First-principles data

MnCu<sub>2</sub>GeO<sub>4</sub> (I-4)
functional: r2SCAN+U
remark: the magnetic order is undecided
net magnetization: 0.6 μ_B/atom

ZnYbTlCl<sub>7</sub> (P-1)
functional: DFT-r2SCAN
remark: the magnetic order is undecided
net magnetization: 0.1 μ_B/atom

TaInN (Cmc2<sub>1</sub>)
functional: DFT-r2SCAN
net magnetization: 0.0 μ_B/atom

TiAu<sub>2</sub>Cu<sub>2</sub>O<sub>4</sub> (P4<sub>2</sub>/n)
functional: r2SCAN+U
net magnetization: 0.0 μ_B/atom

Ag<sub>3</sub>Mg<sub>3</sub>Sc<sub>4</sub> (Pmm2)
functional: DFT-r2SCAN
remark: the magnetic order is undecided
net magnetization: 0.0 μ_B/atom

CrWO3 (R-3)
functional: r2SCAN+U
net magnetization: 0.0 μ_B/atom

TiFe<sub>10</sub>Ni<sub>7</sub>O<sub>24</sub> (C2/m)
functional: DFT-r2SCAN
net magnetization: 0.0 μ_B/atom

CrMoTi<sub>2</sub> (P2<sub>1</sub>/m)
functional: DFT-r2SCAN
net magnetization: 0.0 μ_B/atom

SiO<sub>4</sub>S (Pmc2<sub>1</sub>)
functional: r2SCAN+rVV10
net magnetization: 0.0 μ_B/atom

AgMn<sub>5</sub>Ge<sub>4</sub> (Pmm2)
functional: DFT-r2SCAN
remark: the magnetic order is undecided
net magnetization: 0.0 μ_B/atom

RuO<sub>2</sub> (I4/m)
functional: DFT-r2SCAN
net magnetization: 0.0 μ_B/atom

Ag2Ge2RuS5 (Amm2)
functional: r2SCAN+rVV10
net magnetization: 0.0 μ_B/atom

BiB<sub>2</sub>Se<sub>6</sub> (P1)
functional: r2SCAN+rVV10
net magnetization: 0.0 μ_B/atom

Mo5N4 (R3m)
functional: DFT-r2SCAN
net magnetization: 0.0 μ_B/atom

VCu<sub>3</sub>S<sub>3</sub> (P1)
functional: r2SCAN+rVV10
remark: the magnetic order is undecided
net magnetization: 0.0 μ_B/atom

Cu2CoSbO5 (Cmmm)
functional: r2SCAN+U+rVV10
net magnetization: 0.0 μ_B/atom

HfCuF<sub>2</sub> (P-4)
functional: DFT-r2SCAN
remark: the magnetic order is undecided
net magnetization: 0.0 μ_B/atom

Hf<sub>2</sub>ZnCaN<sub>4</sub> (C2/m)
functional: DFT-r2SCAN
net magnetization: 0.0 μ_B/atom

Y<sub>2</sub>Si (P4/nmm)
functional: DFT-r2SCAN
net magnetization: 0.0 μ_B/atom

AsTeSe<sub>2</sub> (P1)
functional: r2SCAN+rVV10
net magnetization: 0.0 μ_B/atom

CuPd<sub>3</sub>Ni<sub>4</sub> (P4mm)
functional: DFT-r2SCAN
remark: the magnetic order is undecided
net magnetization: 0.4 μ_B/atom

Hf<sub>6</sub>Ge (P6<sub>3</sub>/m)
functional: DFT-r2SCAN
net magnetization: 0.0 μ_B/atom

strontium cadmium hafnium oxide SrCdHf2O6 (Pmc21)
functional: DFT-r2SCAN
net magnetization: 0.0 μ_B/atom

TiRhCu<sub>2</sub>O<sub>6</sub> (Cccm)
functional: DFT-r2SCAN
net magnetization: 0.1 μ_B/atom